At the PBEsol level, ZrPtAl (P-62c) (r2SCAN structure) shows a mean Fermi velocity of 2.17 ×10⁵ m/s.
At the LAK level, cherepanovite (rhodium monoarsenide) (r2SCAN structure, axes b < a < c) shows a mean Fermi velocity of 4.44 ×10⁵ m/s.